compound & symmetry & measured & method & theoretical E$_{g}$ [eV] \\
\hline
BaSi$_{2}$ & P6/mmm, hexagonal & BaSi2 (phase not stated): band gap = 1.3 eV (indirect, approximate) & M06-SX & 0.00 \\